First-principles data

According to DFT-PBE, a W-for-Hf substitution (site 1 of 2) in ordered Hf0.8Zr0.2C (R-3m) (dopant: W, 8.33%) has an a of 3.278 Å, a lattice parameter c of 40.15 Å, an average distance from the impurity site to the 6 nearest atoms of 2.245 Å and a ΔV_atom/V_atom of -1.512 %.
According to DFT-r2SCAN, Zr substituting for Hf in Ta2Hf2CN3 (P-6m2) (1 in 8) has an a of 3.144 Å, a lattice parameter c of 10.69 Å, an average distance from the impurity site to the 6 nearest atoms of 2.294 Å and a ΔV_atom/V_atom of 0.279 %.